## trigonal CoAg₂Al (P3m1), at 10 gigapascals
DFT (PBE) results
remark: doubtful
net moment: 0.22 μB/atom

## orthorhombic Sr₂BiTaO₆ (Pmm2)
DFT-LDA results
volume: 16.1 Å³/atom

## Al3As2Sb (P3m1), +1.5% uniaxial strain along [0001]
HSE06@PBE results
calculated band gap: 1.27 eV

## AgSbSn2O6 (R3)
CHGNet 0.3.0 (machine-learned potential) results
volume: 15.1 Å³/atom